Crystal, System, Method, Remark, Net spin on all the O atoms [electrons], Net spin on all the Sc atoms [electrons], Net spin on all the Ti atoms [electrons], Net spin on all the Zr atoms [electrons]
monoclinic zirconium(IV) oxide, "scandium-on-zirconium substitution complexed with a titanium-on-zirconium substitution, 0 charge state, S = 1/2, symmetry close to C1", r²SCAN on HSE06 geometries, "a lower, rearranged state exists", 1.05, -0.01, 0.00, -0.04